Calculated properties

the reaction AlH(CH3)Cl* → AlHCl* + CH3* on Al-terminated RuAl(100) by rev-vdW-DF2 → Al-C distance in the transition state (breaking bond) 3.28 Å, magnitude of the transition state's imaginary frequency (rigid slab) 51 cm-1, net Bader charge on the adsorbate in the transition state -1.54 e, zero-point correction to the forward barrier -0.03 eV
the reaction Al(CH3CH(CH2)CH3)(Me-amd)* → Al(Me-amd)* + CH3CH(CH2)CH3* on Al/Ir-terminated IrAl(110), Me-amd: N,N'-dimethylacetamidinate by rev-vdW-DF2 → Al-C distance in the transition state (breaking bond) 2.74 Å, magnitude of the transition state's imaginary frequency (rigid slab) 148 cm-1, net Bader charge on the adsorbate in the transition state 0.62 e, zero-point correction to the forward barrier -0.07 eV
reaction Al(CH3CH(CH2)CH3)2(iPr-amd)* → Al(CH3CH(CH2)CH3)(iPr-amd)* + CH3CH(CH2)CH3* on Al-terminated θ-CuAl2(001), iPr-amd: N,N'-diisopropylacetamidinate by rev-vdW-DF2 → Al-C distance in the transition state (breaking bond) 2.56 Å, magnitude of the transition state's imaginary frequency (rigid slab) 72 cm-1, net Bader charge on the adsorbate in the transition state -0.29 e, zero-point correction to the forward barrier 0.02 eV
reaction Al(CH3CH(CH2)CH3)2(CH2CHCH2)* → Al(CH3CH(CH2)CH3)2* + CH2CHCH2* on Al/Ni-terminated NiAl(110) by rev-vdW-DF2 → Al-C distance in the transition state (breaking bond) 3.02 Å, magnitude of the transition state's imaginary frequency (rigid slab) 18 cm-1, net Bader charge on the adsorbate in the transition state 0.09 e, zero-point correction to the forward barrier -0.01 eV
reaction Al(CH3)(Cp)* → Al(Cp)* + CH3* on Al/Sc-terminated Al3Sc(111) by rev-vdW-DF2 → Al-C distance in the transition state (breaking bond) 2.44 Å, magnitude of the transition state's imaginary frequency (rigid slab) 153 cm-1, net Bader charge on the adsorbate in the transition state -0.80 e, zero-point correction to the forward barrier -0.01 eV
reaction Al(CH3CH(CH2)CH3)(Cp)* → Al(CH3CH(CH2)CH3)* + (Cp)* on Al-terminated Al3Ti(110) by rev-vdW-DF2 (remark: the saddle has no imaginary mode on a rigid slab) → Al-C distance in the transition state (breaking bond) 2.80 Å, net Bader charge on the adsorbate in the transition state -0.64 e, zero-point correction to the forward barrier 0.00 eV